Computed values

monoclinic AlLiNa2H6 (P21/c) / DFT (r2SCAN) / magnetic moment per atom 0.00 μB/atom